Computed values

r2SCAN+rVV10 predicts that SnMnNa2S4 (space group I-4, no. 82) (ε_biax = +1% in the (001) plane) (remark: doubtful: it relaxed to a cell whose proportions differ from the given one's by over 8%) has a maximum site-projected spin moment of 4.318 μB, an energy difference ΔE with respect to the unstrained lattice of 0.357 meV per atom and an average in-plane stress (tensile positive) of 0.249 GPa. HSE06 gives CoRbF6 (space group R-3m, no. 166) (at the lattice parameters of RbIrF6) a maximum site-projected spin moment of 1.720 μB. MS1 gives FeNO2F6 (space group Cmmm) (at 6 GPa) a maximum site-projected spin moment of 2.293 μB. LDA+U gives MgMnTeO6 (space group P312) (remark: not the ground state) a maximum site-projected spin moment of 2.902 μB.